First-principles data

| Formula | Theory | Breaking C-H bond distance at the TS [Å] | Transition-state imaginary-mode wavenumber with immobile slab atoms, sign dropped [1/cm] | net atomic Bader charges summed over the adsorbate in the transition state [e] | ZPE correction to the forward barrier [eV] |
|---|---|---|---|---|---|
| dissociation of CH₂CH* into C₂H₂* and H* on the Si-terminated TiSi(210) surface (lattice parameters b < c < a) | rev-vdW-DF2 | 1.52 | 949 | -1.79 | -0.12 |